DFT results

According to r2SCAN+rVV10, a free-standing ZrO₂ slab (parent phase: monoclinic P21/c, orientation: (110), cation layers: 8) (with 1 HCl taken up on each face per 39 Å² cell) (remark: not checked against measurements) has a cation layer 1–2 spacing change vs. bulk (layer 1 at surface, avg. of both sides) of -9.1 %, a cation layer 2–3 spacing change vs. bulk (layer 1 at surface, avg. of both sides) of 3.8 %, a cation layer 3–4 spacing change vs. bulk (layer 1 at surface, avg. of both sides) of -2.6 % and a cation layer 4–5 spacing change vs. bulk (layer 1 at surface, avg. of both sides) of 1.6 %. According to r2SCAN+rVV10, a free-standing (112) film of 8 cation layers cut from tetragonal (P42/nmc) Hf0.5Zr0.5O2 (indexed on a 3.6 × 3.6 × 5.2 Å cell, Hf and Zr in alternate planes, at -1.5% biaxial strain, bare) (remark: this method missed its lab check) has a percentage change from bulk in the separation of cation layers 1 and 2 (labelled from the surface whose vacuum level is higher) of -15.1 %, a percentage change from bulk in the separation of cation layers 2 and 3 (labelled from the surface whose vacuum level is higher) of 6.8 %, a percentage change from bulk in the separation of cation layers 3 and 4 (labelled from the surface whose vacuum level is higher) of 0.4 %, a percentage change from bulk in the separation of cation layers 4 and 5 (labelled from the surface whose vacuum level is higher) of -1.7 %, a percentage change from bulk in the separation of cation layers 5 and 6 (labelled from the surface whose vacuum level is higher) of 1.3 % and a percentage change from bulk in the separation of cation layers 6 and 7 (labelled from the surface whose vacuum level is higher) of 6.1 %. At the r2SCAN+rVV10 level, a free-standing (110) film of 8 cation layers cut from polar orthorhombic (Pca21) HfO2 (polar axis c, with 3 NH3 taken up on each face per 36 Å² cell) (remark: not checked against measurements) shows a cation layer 1–2 spacing change vs. bulk (layer 1 at surface, avg. of both sides) of -5.8 %, a cation layer 2–3 spacing change vs. bulk (layer 1 at surface, avg. of both sides) of 2.1 %, a cation layer 3–4 spacing change vs. bulk (layer 1 at surface, avg. of both sides) of -1.5 % and a cation layer 4–5 spacing change vs. bulk (layer 1 at surface, avg. of both sides) of 0.8 %. At the r2SCAN+rVV10 level, a free-standing slab model of the anatase (I41/amd) TiO₂ (101) surface containing 4 cation layers (2×1 cell, with 5 H2O taken up on each face per 39 Å² cell) (remark: not checked against measurements) shows a cation layer 1–2 spacing change vs. bulk (layer 1 at surface, avg. of both sides) of 0.1 % and a cation layer 2–3 spacing change vs. bulk (layer 1 at surface, avg. of both sides) of -0.3 %.